First-principles data

When the reaction PhSH → S* + C6H5* + H* (in which further bonds part too; PhSH = benzenethiol) on bare W(110) (1.13 nm² cell) is calculated with r2SCAN+rVV10, the q_B(reacting S, TS) from Bader charge analysis is -0.37 e and the q_B(reacting C, TS) from Bader charge analysis is -0.29 e.
We ran r2SCAN+rVV10 on the reaction BuSH → SBu* + H* (by S-H scission; BuSH = butanethiol) on clean Cu(100) (1.01 nm² supercell) and found that its q_B(reacting S, TS) from Bader charge analysis is -0.25 e and its q_B(reacting H, TS) from Bader charge analysis is -0.03 e.
When the reaction C6H13S* + H2O → HexSH + OH* at a full inhibitor layer of hexanethiol (bound by HexSH + OH* → C6H13S* + H2O; 4.2 per nm²) on amorphous HfO2 with 6.7 OH/nm² (1.19 nm² supercell) is calculated with r2SCAN+rVV10 (remark: one patch of a glass that a learned potential made), the q_B(reacting S, TS) from Bader charge analysis is -0.40 e, the q_B(reacting O, TS) from Bader charge analysis is -1.26 e and the q_B(reacting H, TS) from Bader charge analysis is 0.26 e.
We ran r2SCAN+rVV10 on the etch step Cl2(g) → Cl (held as an anion, near the surface but with no covalent bond to it) + Cl (on 1 S) (Cl2 breaking its Cl-Cl bond) on monolayer MoS2 (1.40 nm² surface cell) and found that its Bader charge of the reacting S atom in the activated complex is -0.58 e.
We ran r2SCAN+rVV10 on the reaction [C2H4S2]H* + MoO2Cl2 → [C2H4S2]MoO2Cl* + HCl at a full inhibitor layer of 1,2-ethanedithiol (bound by ethanedithiol + NH2* → C2H5S2* + NH3; 3.4 per nm²), less one molecule per cell, on a-Si3N4 with 4.3 NH2/nm² and 4.3 NH/nm² (1.16 nm² supercell) (remark: one patch of a glass that a learned potential made; the reference layer relaxed to a lower form; the slab has a lower form) and found that its q_B(reacting S, TS) from Bader charge analysis is -0.40 e, its q_B(reacting H, TS) from Bader charge analysis is 0.34 e, its q_B(reacting Mo, TS) from Bader charge analysis is 2.38 e and its q_B(reacting Cl, TS) from Bader charge analysis is -0.51 e.